Calculated properties

Compound & Space group & Case & Method & Remark & Result \\
\hline
a Ga vacancy near the interface of SiO2 on the polar faces of GaN & - & 3.9 Å into the GaN from interface 2, the N face, (000-1), of GaN against SiO2, at a site bonded to 4 N & DFT-r2SCAN & one site in one model; not converged with the cell's size; an unsure charge correction; the same calculation in HSE06 missed its lab check & thermodynamic charge transition level ε(-2/-3) referenced to the GaN valence band maximum 1.62 eV \\
amorphous In-Zn oxide (In:Zn = 1:3) & - & O atom (bonded to 4 Zn; 3.86 Å from the defect) at an O vacancy holding one H (charge -1; as H on metal; the missing O was bonded to 1 In and 3 Zn; nearest metals Zn at 1.3 Å, In at 2.0 Å, Zn at 2.1 Å, Zn at 2.3 Å and Zn at 3.1 Å) & HSE06 on r²SCAN geometries & such values missed their lab check; a learned potential made the glass; it may ionize in a larger cell; metals trap two of the electrons, and in HSE06 such forms are almost never as stable as charge +1 & ¹⁷O quadrupole coupling constant (C_Q) 2.25 MHz \\
AlH2Cp adsorbed on Al/Cu-terminated θ-CuAl2(101) & - & - & detailed balance with unit sticking on optB88-vdW//rev-vdW-DF2 & the same calculation in rev-vdW-DF2 missed its lab check on binding energies & log10 of the thermal desorption rate constant k_des in s⁻¹ at 200 °C 1.6; log10 of the thermal desorption rate constant k_des in s⁻¹ at 300 °C 4.3; log10 of the thermal desorption rate constant k_des in s⁻¹ at 400 °C 6.2 \\
4H-SiC & P63mc & Si on the C site paired with a Ga atom occupying a Si lattice site (Si(C)–Ga(Si)), lowest-energy configuration for each charge state & DFT-HSE06 & the pair may not be bound; not checked against measurements & ε(0/-1) − E_VBM at ΔV/V = -1.5% (hydrostatic) 1.522 eV; ε(0/-1) − E_VBM at ΔV/V = +1.5% (hydrostatic) 1.465 eV; (0/-1) charge transition level above the VBM at -2% biaxial strain in the (001) plane 1.569 eV; (0/-1) charge transition level above the VBM at +2% biaxial strain in the (001) plane 1.284 eV; (0/-1) charge transition level above the VBM at -1% strain under uniaxial stress along [100], most favorable defect orientation 1.485 eV; (0/-1) charge transition level above the VBM at +1% strain under uniaxial stress along [100], most favorable defect orientation 1.476 eV \\
cubic BAs & - & I atom occupying an As lattice site (I(As)), at the chemical-potential limit giving the lowest formation energy, Δμ(I) = -1.06 eV, Δμ(As) = 0 eV (elemental references) & r²SCAN with HSE06 band edges & not converged with the cell's size; not checked against measurements & E_f(q = -1, E_F = E_VBM) 9.55 eV \\
(01-12) surface of α (corundum, R-3c) Ga2O3 & - & Δμ_H2O = -1.5 eV (vs. the gas-phase H2O molecule, 0 K), most stable termination identified & r²SCAN+rVV10 & not checked against measurements & water areal density 3.8 H2O per nm² \\
TiN(111) with a complete O monolayer at the would-be N positions and 1/3 ML of H bound to O & - & N atom (in C8H27HfN4; bonded to H, 2 C and Hf; donating an H bond to O; one of 3 alike) of reacted Hf(NMe2)4 (turned into C8H27HfN4 (with H3 from the slab, on O)), coverage = 0.62/nm2 & r²SCAN ΔSCF on r²SCAN+rVV10 geometries & not checked against measurements; an idealized termination; other products may be lower & initial-state term of the nitrogen 1s core-level shift (CLS) after adding the adsorbate-free surface's work function, taking nitrogen bonded to 2 C and Hf in an isolated Hf[N(CH₃)₂]₄ molecule as zero 2.77 eV \\
monoclinic ZrO2 & - & O vacancy paired with a Mg atom occupying a Zr lattice site (V(O)–Mg(Zr)), charge -1, spin 1/2, on the O site with 3 Zr at a mean 2.09 Å, about C1 symmetry, nucleus: O with 3 Zr at 2.09 to 2.24 Å and 1 Mg at 2.36 Å, 4.46 Å from the atom with the most spin & DD-PBE0 on HSE06 geometries & - & isotropic hyperfine parameter a for ¹⁷O -8.79 MHz; anisotropic ¹⁷O hyperfine coupling constant b (A∥ = a + 2b) -3.90 MHz; e²qQ/h for ¹⁷O 1.32 MHz; Voronoi atomic spin population ρ 0.047 electrons \\
Ti impurity at the coincidence-matched Ir(111)/bilayer-graphene heterointerface & - & interfacial area of 0.83 nm² per solute, 13:16 surface-cell matching, rotated 13.9°, strains of -0.5% and -0.5% applied to the graphene & r²SCAN+rVV10 & the same calculation in r2SCAN missed its lab check; an idealized interface, with no sites tried inside the graphene & Rice-Wang strengthening energy per solute atom (negative if embrittling) with the solute on the graphene fracture surface 6.76 eV; solute-induced change in the work of separation per unit area (solute on the graphene fracture surface) 1.31 J/m2 \\
clean Mo(110) surface & - & band of the symmetric Mo-C stretch of CH bonded to two C and two Mo (mixed with the Mo-C stretch of CH bonded to two C and Mo; skeletal bend at CH bonded to two C and two Mo; one mode per cell) at the reacting site after the step RuCp2 → Ru(C5H5)* + C5H5*, cell area 1.1 nm² & DFT-PBEsol & such values missed their lab check in r2SCAN+rVV10; the product may have lower forms & harmonic wavenumber 371 cm-1 \\
Li-doped rocksalt Zn0.67Mg0.33O with 4.17% cation substitution and charge-compensating vacancies on 2.08% of the oxygen sites & - & zero stress, one Zn30Mg16Li2O47 special quasirandom structure (SQS) & r²SCAN+rVV10 & - & effective coordination number of zinc 5.7; average bond length of Zn 2.109 Å; effective coordination number of magnesium 6.0; average bond length of Mg 2.101 Å; effective coordination number of lithium 5.9; average bond length of Li 2.167 Å \\
alpha-quartz SiO2 & P3221 & Zr atom occupying a Si lattice site paired with a F atom occupying an O lattice site (Zr(Si)–F(O)), charge 0, spin 1/2, about C1 symmetry, nucleus: O with 2 Si at 1.61 to 1.62 Å, 3.68 Å from the atom with the most spin & DD-PBE0 on HSE06 geometries & this charge is never the stable one & isotropic hyperfine parameter a for ¹⁷O -33.0 MHz; anisotropic ¹⁷O hyperfine coupling constant b (A∥ = a + 2b) -6.10 MHz; e²qQ/h for ¹⁷O -5.60 MHz; Voronoi atomic spin population ρ 0.051 electrons \\
hydroxylated hexagonal La2O3(0001) surface at a coverage of 10.0 OH nm⁻² & - & O atom (in C6H19N3OTa; bonded to H and Ta, and to 2 La of the surface; donating an H bond to O) of the adsorbed product of the step O-Ta(NMe2)4* + H2O → O-Ta(NMe2)3(OH)* + HNMe2 (earlier: Ta(NMe2)5 binds at O-H and loses NMe2 as HNMe2), coverage = 0.83/nm2 & HSE06 ΔSCF on r²SCAN+rVV10 geometries & its lab check passed, but had no case like this; one of several forms of this termination; the surface is metastable, as it has a lower form; the substrate's O line converged slowly; the product may have lower forms; a little less sure, as it converged slowly & O 1s core-level shift with respect to the substrate line 2.67 eV \\
WN & Pm-3m & interstitial Zr & DFT-r2SCAN & not checked against measurements & Zr defect formation energy (reference: elemental bulk Zr) -1.02 eV \\
gaseous Sn(OtBu)2 & - & name: bis(tert-butoxo)tin & G0W0@ωB97X-D3(BJ)//ωB97X-D3(BJ) & not checked against measurements & E_B of occupied level 8 (numbered from the HOMO, degenerate levels grouped) 12.5 eV; E_B of occupied level 9 (numbered from the HOMO, degenerate levels grouped) 12.8 eV; E_B of occupied level 10 (numbered from the HOMO, degenerate levels grouped) 12.9 eV; E_B of occupied level 11 (numbered from the HOMO, degenerate levels grouped) 13.2 eV; E_B of occupied level 12 (numbered from the HOMO, degenerate levels grouped) 13.6 eV; E_B of occupied level 13 (numbered from the HOMO, degenerate levels grouped) 13.9 eV \\
ZrSi2 & Cmcm & suspended (110)-oriented film, 0.48 nm in thickness,, 8 atomic layers, symmetric Si termination, as-cut d_12 = 0.37 Å to the subsurface Si layer & RPBE on rescaled r²SCAN geometries & not checked against measurements; partly reconstructed from the ideal cut & energy per atom relative to the bulk crystal at 0 K (excess atoms referenced to diamond-structure Si) 0.565 eV/atom; surface energy per nominal area at 0 K (excess atoms referenced to diamond-cubic Si) 1.27 J/m2 \\
gas-phase dissociative ionization e⁻ + AsCl2(hmds) → AsCl(hmds)⁺ + Cl + 2 e⁻ & - & hmds: bis(trimethylsilyl)amido & r²SCAN-D4//ωB97X-D3(BJ) & not checked against measurements & 0 K thermochemical threshold energy 9.91 eV \\
amorphous In-Ga-Zn oxide (In:Ga:Zn = 3:2:1) & - & O atom (bonded to 3 In and 1 Ga; to 2 In and 1 Ga without the defect; 2.78 Å from the defect) at an O vacancy holding one H (charge -1; as H on metal; the missing O was bonded to 2 In, 1 Ga and 1 Zn; nearest metals Ga at 1.6 Å, In at 2.1 Å, In at 2.2 Å, Zn at 2.9 Å and Zn at 3.0 Å) & LAK on r²SCAN geometries & such values missed their lab check; a learned potential made the glass; it may ionize in a larger cell; metals trap two of the electrons, and in HSE06 such forms are almost never as stable as charge +1; the sign means little, as η is near 1 & ¹⁷O quadrupole coupling constant (C_Q) -1.78 MHz \\
Ru2Al3 & I4/mmm & Mn atom occupying a Ru lattice site (Mn(Ru)) & DFT-r2SCAN & - & Mn Bader charge -0.19 e; atomic magnetic moment of manganese 3.25 Bohr magnetons; defect relaxation volume 1.8 Å³; minimum Mn-Al distance 2.63 Å; minimum Mn-Ru distance 2.76 Å \\
reactant complex of the gas-phase insertion MoHCp(CO)3 + SiCl2 → Mo(SiHCl2)Cp(CO)3 & - & multiplicity = 1 & ωB97M-V//ωB97X-D3(BJ) & not checked against measurements & enthalpy minus the summed enthalpies of the isolated reactants, all at 298 K -36.6 kJ/mol \\
HfO2(-111) (monoclinic, fluorinated surface, 18.3 F/nm²) & - & reaction Hf* + 4 F* + 2 NMe3(g) → Hf vacancy + HfF4(NMe3)2(g) at a top Hf atom (originally bonded to 6 F; already out on the surface, 6.3 Å from its lattice site), surface: rebuilt, cell area: 1.31 nm² & HSE06-D3(BJ)//r²SCAN+rVV10 & not checked against measurements; the surface has many rebuilt forms, and lower ones may exist; the surface is metastable, as it has a lower form & overall reaction energy per removed atom 0.44 eV \\
amorphous phase of GeSe2 & - & reaction Ge-Se + HBr → Ge-Br + H-Se of one molecule with one Ge-Se bond, attack at the Ge of one GeSe3 unit, 2.65 Å bond taken as typical, leaving Se shared by 3 Ge at 97° and 105° to this bond & r²SCAN on r²SCAN+rVV10 geometries & barely checked against measurements; a learned potential made the glass; probably about 0.2 eV too low, to judge by coupled cluster on molecules; the attacked bond doesn't fully break & transition-state energy relative to the gas-phase molecule and pristine glass 1.35 eV; E_TS − E(lowest state of the molecule beside the bond) 0.97 eV \\
pre-fluorinated wurtzite ZnO(10-10) (rearranged, F-bearing) that has lost 0.7 O/nm² and gained 2 F in place of each lost atom & - & reaction O(surface) + F2(g) → 2 F(surface) + 1/2 O2(g), 1.34 nm² surface cell & RPBE//r²SCAN+rVV10 & not checked against measurements & coverage-averaged reaction energy, 0 → this coverage -3.44 eV \\
MgCp2 adsorbed on bare monoclinic HfO2(001) & - & coverage 0.95 per nm², intact & rev-vdW-DF2//r²SCAN+rVV10 & not checked against measurements; partly dissociated, with a bond stretched by over 18%; the surface is metastable, as it has a lower form; a bond of the surface opens & E_ad (negative values indicate attraction to the surface) -2.48 eV \\
In2O3 (amorphous) & - & In atom (bonded to 6 O; to 5 O without the defect; 3.72 Å from the defect) at interstitial H (charge -1; as H on metal; nearest metals In at 1.9 Å, In at 2.0 Å, In at 2.8 Å, In at 3.0 Å and In at 3.3 Å) & DFT-r2SCAN & not checked against measurements; a learned potential made the glass; usually not the lowest form at this charge; without the cell's charged background, about 0.2 eV higher per unit of positive charge; with the core hole its sign may differ & In 1s XPS binding energy shift (initial-state approximation) referenced to the mean of all In sites in the defect-free film 0.28 eV; initial-state ΔBE(In 1s) vs. the same atom without the defect 0.05 eV \\
amorphous Ga-Zn-O with Ga:Zn = 1:2 & - & H atom (neighbours Ga at 1.58 Å (which has 3 O); nearest O at 2.63 and 2.64 Å; H at 1.88 Å) at an O vacancy holding two H (charge +2; as one H on metal and a hydroxyl; the missing O was bonded to 1 Ga and 3 Zn; nearest metals Ga at 1.7 Å, Zn at 2.3 Å, Zn at 2.8 Å, Zn at 3.0 Å and Zn at 3.4 Å) & DFT-r2SCAN & such values missed their lab check, which had only other elements; a learned potential made the glass & ²H quadrupolar coupling constant (C_Q) 0.073 MHz; η (EFG) 0.10 \\
C-type Y2O3 & - & Fe atom occupying an Y lattice site (Fe(Y)), charge +1, spin 2, on the Y site with 6 O at a mean 2.28 Å, about Ci symmetry, nucleus: Y with 6 O at 2.23 to 2.43 Å, 3.47 Å from the atom with the most spin, mean of 2 alike & DFT-HSE06 & - & Voronoi atomic spin population ρ 0.002 electrons; N_s↑ − N_s↓ in the atom's PAW sphere 0.001 electrons; p-orbital spin population in the atom's PAW sphere 0.002 electrons; N_d↑ − N_d↓ in the atom's PAW sphere 0.001 electrons \\
the gas-phase protolysis Pt(CH3)3Cp + CH3C(O)OH → Pt(CH3C(O)O)(CH3)2Cp + CH4 & - & - & r²SCAN-D4//ωB97X-D3(BJ) & the same calculation in ωB97M-V missed its lab check on activation energies & 298 K activation enthalpy for the singlet channel measured from the separated-reactant asymptote 89.7 kJ/mol \\
MoC & P-6m2 & vanadium diffusion by exchange with a vacancy, Mo-site substitutional–vacancy pair, vacancy also on the Mo site & DFT-r2SCAN & - & Bader charge on V at the saddle point 1.49 e; transition-state vanadium magnetic moment 0 Bohr magnetons; V_rel (saddle point) -1.8 Å³; shortest V–C separation in the transition-state geometry 2.15 Å \\
gas-phase ion-pair formation e⁻ + Y(NEtMe)2(OH) → Y(NEtMe)2⁺ (rearranged) + OH⁻ + e⁻ & - & - & r²SCAN-D4//ωB97X-D3(BJ) & not checked against measurements & 0 K thermochemical threshold energy 8.46 eV \\
Hf0.5Zr0.5O2 (polar orthorhombic Pca2₁) doped with Er on 6.25% of the cation sublattice and charge-balanced by vacancies on 1.56% of O sites & - & biaxially strained (-2%) (001) film, single Hf15Zr15Er2O63 SQS, coherent polarization reversal through the tetragonal structure & DFT (LDA) & the same calculation in r2SCAN+rVV10 missed its lab check; real films switch at far lower fields & ideal coercive field from the steepest point of the switching energy profile, forward 8.8 MV/cm; E_c,int from the path's maximum slope, backward direction 7.9 MV/cm \\
Bi_1 on Ag(100) & - & - & r²SCAN+rVV10 & - & nearest-neighbour distance to Ag at the preferred adsorption site 2.82 Å; perpendicular height over the clean surface's highest atom, in the most favorable site 1.89 Å; Bader charge in the ground-state adsorption site 0.08 e; abs(m_s) of the adatom from Hirshfeld partitioning, lowest-energy adsorption site 0.00 Bohr magnetons \\